DFT results

1. amorphous gallium zinc oxide with an atomic Ga:Zn ratio of 1:5, Zn atom (bonded to 4 O at 1.90 to 2.07 Å) (the higher in coupling of 2 such), defect-free, quenched sample 5: r2SCAN with semicore states (remark: such values missed their lab check; a learned potential made the glass) C_Q(⁶⁷Zn) 27.3 MHz
2. amorphous In-Zn oxide (In:Zn = 1:5), Zn atom (bonded to 4 O; 3.77 Å from the defect) at an O vacancy with one H 2.6 Å away (charge +1; as H on metal; the missing O was bonded to 1 In and 3 Zn; the metals nearest to the vacant site are Zn at 2.4 Å, Zn at 2.6 Å, Zn at 2.7 Å, In at 2.9 Å and Zn at 3.1 Å): HSE06 on r2SCAN geometries (remark: such values missed their lab check; a learned potential made the glass; includes a lasting rearrangement of the glass; the sign means little, as η is near 1) C_Q(⁶⁷Zn) -17.2 MHz
3. amorphous indium zinc oxide with an atomic In:Zn ratio of 2:1, Zn atom (bonded to 5 O; 2.81 Å from the defect) at interstitial H (charge -1; as a hydroxyl; nearest metals Zn at 2.4 Å, In at 2.5 Å, Zn at 2.8 Å, Zn at 2.8 Å and Zn at 2.9 Å): LAK on r2SCAN geometries (remark: such values missed their lab check; a learned potential made the glass; it may ionize in a larger cell; metals trap two of the electrons, and in HSE06 such forms are almost never as stable as charge +1; includes a lasting rearrangement of the glass) C_Q(⁶⁷Zn) -23.1 MHz
4. amorphous indium gallium zinc oxide with an atomic ratio of In:Ga:Zn = 2:1:2, Zn atom (bonded to 4 O at 1.96 to 2.10 Å), defect-free, quenched sample 5: r2SCAN with semicore states (remark: such values missed their lab check; a learned potential made the glass) C_Q(⁶⁷Zn) -21.4 MHz
5. amorphous In-Ga-Zn oxide (In:Ga:Zn = 1:2:1), Zn atom (bonded to 4 O; 3.43 Å from the defect) at interstitial H (charge +1; as a hydroxyl; nearest metals Zn at 2.3 Å, In at 2.4 Å, Ga at 2.6 Å, In at 2.6 Å and Ga at 2.8 Å): r2SCAN (remark: such values missed their lab check; a learned potential made the glass) C_Q(⁶⁷Zn) 24.1 MHz, electric field gradient asymmetry parameter 0.62
6. amorphous Ga-Zn oxide (Ga:Zn = 1:2), Zn atom (bonded to 4 O; 3.36 Å from the defect) (the higher in coupling of 2 such) at an O vacancy holding one H (charge +1; as H on metal; the missing O was bonded to 1 Ga and 3 Zn; nearest metals Ga at 1.7 Å, Zn at 2.2 Å, Zn at 2.3 Å, Zn at 2.6 Å and Zn at 3.4 Å): HSE06 on r2SCAN geometries (remark: such values missed their lab check; a learned potential made the glass) C_Q(⁶⁷Zn) 22.4 MHz
7. amorphous In-Ga-Zn oxide (In:Ga:Zn = 1:3:2), Zn atom (bonded to 4 O; 3.41 Å from the defect) at interstitial H (charge +1; as a hydroxyl; nearest metals Ga at 2.5 Å, Ga at 2.5 Å, Ga at 3.3 Å, Zn at 3.4 Å and Ga at 3.5 Å): r2SCAN (remark: such values missed their lab check; a learned potential made the glass) C_Q(⁶⁷Zn) 25.3 MHz, electric field gradient asymmetry parameter 0.36
8. amorphous indium gallium zinc oxide with an atomic ratio of In:Ga:Zn = 2:1:3, Zn atom (bonded to 4 O; 3.95 Å from the defect) at an O vacancy holding one H (charge -1; as H on metal; the missing O was bonded to 2 In and 2 Zn; nearest metals Zn at 1.5 Å, In at 1.7 Å, Zn at 2.1 Å, In at 2.5 Å and In at 3.5 Å): LAK on r2SCAN geometries (remark: such values missed their lab check; a learned potential made the glass; it may ionize in a larger cell; metals trap two of the electrons, and in HSE06 such forms are almost never as stable as charge +1) C_Q(⁶⁷Zn) 25.7 MHz
9. amorphous In-Ga-Zn oxide (In:Ga:Zn = 10:1:1), Zn atom (bonded to 4 O; 2.91 Å from the defect) at interstitial H (charge -1; as a hydroxyl; nearest metals In at 2.7 Å, In at 2.8 Å, Zn at 2.9 Å, In at 3.2 Å and In at 3.3 Å): LAK on r2SCAN geometries (remark: such values missed their lab check; a learned potential made the glass; it may ionize in a larger cell; metals trap two of the electrons, and in HSE06 such forms are almost never as stable as charge +1) C_Q(⁶⁷Zn) 17.8 MHz
10. amorphous indium zinc oxide with an atomic In:Zn ratio of 1:2, Zn atom (bonded to 4 O; 3.80 Å from the defect) at an O vacancy holding one H (charge -1; as H on metal; the missing O was bonded to 3 Zn; nearest metals Zn at 1.7 Å, Zn at 1.7 Å, Zn at 2.8 Å, Zn at 3.1 Å and In at 3.1 Å): r2SCAN (remark: such values missed their lab check; a learned potential made the glass; it may ionize in a larger cell; metals trap two of the electrons, and in HSE06 such forms are almost never as stable as charge +1; includes a lasting rearrangement of the glass) C_Q(⁶⁷Zn) -14.6 MHz, electric field gradient asymmetry parameter 0.60
11. amorphous indium zinc oxide with an atomic In:Zn ratio of 1:3, Zn atom (bonded to 4 O at 1.91 to 2.02 Å), defect-free, quenched sample 7: r2SCAN with semicore states (remark: such values missed their lab check; a learned potential made the glass) C_Q(⁶⁷Zn) -15.4 MHz
12. amorphous Ga-Zn oxide (Ga:Zn = 2:1), Zn atom (bonded to 6 O at 1.96 to 2.47 Å), defect-free, quenched sample 5: LAK on r2SCAN geometries (remark: such values missed their lab check; a learned potential made the glass) C_Q(⁶⁷Zn) -23.2 MHz
13. amorphous form of InGaZnO<sub>4</sub>, Zn atom (bonded to 4 O; 2.30 Å from the defect) at an O vacancy with one H 4.1 Å away (charge -1; as H on metal; the missing O was bonded to 2 Ga and 1 Zn; the metals nearest to the vacant site are In at 2.0 Å, In at 2.1 Å, In at 2.4 Å, Ga at 2.8 Å and Ga at 3.5 Å): LAK on r2SCAN geometries (remark: such values missed their lab check; a learned potential made the glass; it may ionize in a larger cell; metals trap two of the electrons, and in HSE06 such forms are almost never as stable as charge +1) C_Q(⁶⁷Zn) 17.5 MHz
14. amorphous Ga-Zn oxide (Ga:Zn = 1:1), Zn atom (bonded to 5 O; to 4 O without the defect; 2.44 Å from the defect) at interstitial H (charge +1; as a hydroxyl; nearest metals Ga at 2.4 Å, Zn at 2.4 Å, Ga at 3.0 Å, Zn at 3.1 Å and Zn at 3.5 Å): HSE06 on r2SCAN geometries (remark: such values missed their lab check; a learned potential made the glass) C_Q(⁶⁷Zn) -11.5 MHz
15. amorphous indium gallium zinc oxide with an atomic ratio of In:Ga:Zn = 5:1:6, Zn atom (bonded to 4 O; 3.97 Å from the defect) at interstitial H (charge -1; as a hydroxyl; nearest metals Zn at 2.3 Å, Zn at 2.4 Å, Zn at 2.5 Å, In at 2.9 Å and Zn at 2.9 Å): HSE06 on r2SCAN geometries (remark: such values missed their lab check; a learned potential made the glass; it may ionize in a larger cell; metals trap two of the electrons, and in HSE06 such forms are almost never as stable as charge +1; includes a lasting rearrangement of the glass) C_Q(⁶⁷Zn) 19.5 MHz
16. amorphous indium zinc oxide with an atomic In:Zn ratio of 5:1, Zn atom (neighbours O at 1.89, 1.98 and 2.02 Å; H at 1.69 Å; nearest metal In at 2.88 Å; 1.69 Å from the defect) at interstitial H (charge -1; as H on metal; nearest metals Zn at 1.7 Å, In at 2.0 Å, Zn at 2.5 Å, Zn at 3.2 Å and In at 3.3 Å): r2SCAN (remark: such values missed their lab check; a learned potential made the glass; usually not the lowest form at this charge) C_Q(⁶⁷Zn) 14.9 MHz, electric field gradient asymmetry parameter 0.79
17. amorphous indium gallium zinc oxide with an atomic ratio of In:Ga:Zn = 2:3:1, Zn atom (bonded to 5 O; to 4 O without the defect; 2.46 Å from the defect) at interstitial H (charge -1; as a hydroxyl; nearest metals Ga at 2.3 Å, Zn at 2.5 Å, Zn at 2.8 Å, Ga at 2.9 Å and In at 2.9 Å): LAK on r2SCAN geometries (remark: such values missed their lab check; a learned potential made the glass; it may ionize in a larger cell; metals trap two of the electrons, and in HSE06 such forms are almost never as stable as charge +1) C_Q(⁶⁷Zn) 23.6 MHz
18. amorphous indium gallium zinc oxide with an atomic ratio of In:Ga:Zn = 1:3:6, Zn atom (bonded to 4 O; 3.70 Å from the defect) at an O vacancy with one H 3.6 Å away (charge -1; as H on metal; the missing O was bonded to 4 Zn; the metals nearest to the vacant site are Zn at 1.6 Å, In at 1.6 Å, Zn at 1.9 Å, Zn at 3.3 Å and Zn at 3.5 Å): r2SCAN (remark: such values missed their lab check; a learned potential made the glass; metals trap two of the electrons, and in HSE06 such forms are almost never as stable as charge +1) C_Q(⁶⁷Zn) 18.0 MHz, electric field gradient asymmetry parameter 0.62
19. amorphous indium gallium zinc oxide with an atomic ratio of In:Ga:Zn = 1:1:4, Zn atom (bonded to 4 O and 1 H; to 4 O without the defect; 2.16 Å from the defect) at interstitial H (charge -1; as H on metal; nearest metals In at 1.8 Å, In at 2.1 Å, Zn at 2.2 Å, Zn at 2.4 Å and Zn at 3.2 Å): r2SCAN (remark: such values missed their lab check; a learned potential made the glass; usually not the lowest form at this charge) C_Q(⁶⁷Zn) 24.0 MHz, electric field gradient asymmetry parameter 0.77
20. amorphous indium gallium zinc oxide with an atomic ratio of In:Ga:Zn = 3:1:1, Zn atom (neighbours O at 1.93, 1.94 and 2.01 Å; H at 1.68 Å; nearest metal Zn at 3.03 Å; 1.68 Å from the defect) at an O vacancy holding one H (charge +1; as H on metal; the missing O was bonded to 2 In and 2 Zn; nearest metals Zn at 1.9 Å, Zn at 1.9 Å, In at 2.1 Å, In at 2.5 Å and Zn at 3.7 Å): r2SCAN (remark: such values missed their lab check; a learned potential made the glass) C_Q(⁶⁷Zn) -8.9 MHz, electric field gradient asymmetry parameter 0.51
21. amorphous indium gallium zinc oxide with an atomic ratio of In:Ga:Zn = 1:1:2, Zn atom (bonded to 5 O; 3.22 Å from the defect) at an O vacancy holding one H (charge +1; as H on metal; the missing O was bonded to 2 Ga and 1 Zn; nearest metals Ga at 1.8 Å, Zn at 2.2 Å, Ga at 2.9 Å, Zn at 3.1 Å and Zn at 3.2 Å): HSE06 on r2SCAN geometries (remark: such values missed their lab check; a learned potential made the glass; includes a lasting rearrangement of the glass) C_Q(⁶⁷Zn) -28.5 MHz
22. amorphous indium gallium zinc oxide with an atomic ratio of In:Ga:Zn = 1:4:1, Zn atom (bonded to 4 O; 2.25 Å from the defect) at an O vacancy holding two H (charge 0; as two H on metals; the missing O was bonded to 1 In, 1 Ga and 1 Zn; nearest metals Zn at 2.1 Å, Ga at 2.2 Å, In at 2.6 Å, Ga at 2.8 Å and Zn at 3.1 Å): r2SCAN (remark: such values missed their lab check; a learned potential made the glass) C_Q(⁶⁷Zn) 14.0 MHz, electric field gradient asymmetry parameter 0.83
23. amorphous In-Ga-Zn oxide (In:Ga:Zn = 3:2:1), Zn atom (with a share of the trapped electrons; neighbours O at 1.94, 2.00 and 2.19 Å; nearest metal Ga at 2.53 Å; 1.48 Å from the defect) at an O vacancy (charge 0; the missing O was bonded to 1 In, 1 Ga and 1 Zn; nearest metals Zn at 1.5 Å, Ga at 1.7 Å, In at 2.5 Å, In at 3.1 Å and Ga at 3.4 Å): HSE06 on r2SCAN geometries (remark: such values missed their lab check; a learned potential made the glass) C_Q(⁶⁷Zn) 25.4 MHz, electric field gradient asymmetry parameter 0.77
24. amorphous indium gallium zinc oxide with an atomic ratio of In:Ga:Zn = 5:1:3, Zn atom (bonded to 4 O; 3.16 Å from the defect) at an O vacancy with one H 3.0 Å away (charge -1; as H on metal; the missing O was bonded to 1 Ga and 2 Zn; the metals nearest to the vacant site are Ga at 1.6 Å, Zn at 1.7 Å, Zn at 2.0 Å, Zn at 3.0 Å and Zn at 3.2 Å): HSE06 on r2SCAN geometries (remark: such values missed their lab check; a learned potential made the glass; it may ionize in a larger cell; metals trap two of the electrons, and in HSE06 such forms are almost never as stable as charge +1) C_Q(⁶⁷Zn) 26.9 MHz
25. amorphous indium zinc oxide with an atomic In:Zn ratio of 1:1, Zn atom (bonded to 4 O; 3.70 Å from the defect) at an O vacancy (charge 0; the missing O was bonded to 2 In and 2 Zn; nearest metals Zn at 1.7 Å, In at 1.8 Å, In at 2.1 Å, Zn at 2.3 Å and Zn at 3.0 Å): r2SCAN (remark: such values missed their lab check; a learned potential made the glass) C_Q(⁶⁷Zn) 23.5 MHz, electric field gradient asymmetry parameter 0.53